DFT results

GaMe adsorbed on hydroxylated α-Al2O3(0001), with 15.3 bridging OH per nm², coverage 0.73 per nm², intact | rev-vdW-DF2//r²SCAN+rVV10 (remark: not checked against measurements) | E_slab+ads − E_slab − E_ads,free: -0.77 eV
SiH2(NHtBu)2 adsorbed on bare AlN(10-10), coverage 0.59 per nm², intact | r²SCAN+rVV10 (remark: not checked against measurements; partly dissociated, with a bond stretched by over 18%) | E_slab+ads − E_slab − E_ads,free: -4.54 eV
MoO2I2* on Mo(110) | rev-vdW-DF2 (remark: this method missed its lab check) | chemisorption or physisorption energy (negative if bound): -6.28 eV | energy of formation from Mo(s), HI(g), H2O(g) and H2(g): -6.85 eV
atomic I adsorbed on Si-terminated TaSi2(10-12) precovered with 6.5 I per nm², 1.53 nm² surface supercell | rev-vdW-DF2 (remark: this method missed its lab check on clean surfaces; the search may have missed a lower arrangement of the layer) | chemisorption or physisorption energy (negative if bound): -1.36 eV
SiH3Cl adsorbed on OH-terminated amorphous SiO2 (4.1 OH nm⁻²), molecular adsorption, coverage 0.69 nm⁻² | RPBE-D3//r²SCAN+rVV10 (remark: the same calculation in r2SCAN+rVV10 missed its lab check; one small patch, and a learned potential made the glass; the surface is metastable, as it has a lower form) | E_slab+ads − E_slab − E_ads,free: -0.54 eV
iPrOH adsorbed on bare β-Ga2O3(010), molecular adsorption, coverage 0.73 nm⁻² | rev-vdW-DF2//r²SCAN+rVV10 (remark: the surface is metastable, as it has a lower form) | E_slab+ads − E_slab − E_ads,free: -1.85 eV
atomic Cl adsorbed on Si(111), with one H on each top Si atom, coverage 0.87 per nm² | RPBE-D3//r²SCAN+rVV10 (remark: not checked against measurements; a bond of the surface opens) | E_slab+ads − E_slab − E_ads,free: -1.51 eV | binding energy relative to ½ Cl2 (negative = more stable than ½ Cl2): -0.22 eV
trimethyl(pyrrolidino)silane adsorbed on TiN(111), with a full layer of O in the places of the next N, coverage 1.08 per nm², intact | rev-vdW-DF2 (remark: not checked against measurements; an idealized termination; a bond of the surface opens) | E_slab+ads − E_slab − E_ads,free: -1.34 eV
H2O adsorbed on Ir(111) precovered with 9.7 O per nm², 1.03 nm² cell | RPBE//rev-vdW-DF2 (remark: the same calculation in rev-vdW-DF2 missed its lab check on clean surfaces; the layer rearranges into a higher form than its reference, and a lower one may exist; the search may have missed a lower arrangement of the layer) | chemisorption or physisorption energy (negative if bound): 0.20 eV | coverage-induced change in adsorption energy from the clean surface (positive if weaker): 0.28 eV
clean monoclinic WO3(001) substrate after Mo(CO)6 adsorption, molecular adsorption, coverage 0.92 nm⁻² | ωB97M-V//r²SCAN+rVV10 (remark: not checked against measurements) | E_slab+ads − E_slab − E_ads,free: -0.89 eV
atomic Br on the (0001) face of β-Si3N4 with 6.0 NH2 and 6.0 NH per nm², 0.67 adsorbates per nm² | RPBE-D3//r²SCAN+rVV10 (remark: not checked against measurements; a self-trapped state could be lower; the gap nearly closes, so it's sensitive to the cell and method) | E_slab+ads − E_slab − E_ads,free: -1.17 eV | binding energy relative to ½ Br2 (negative = more stable than ½ Br2): -0.05 eV
tBuOH adsorbed on Ru(0001), with a full layer of H in fcc hollows, molecular adsorption, coverage 0.99 nm⁻² | r²SCAN+rVV10 in VASP (remark: not checked against measurements) | E_slab+ads − E_slab − E_ads,free: -0.44 eV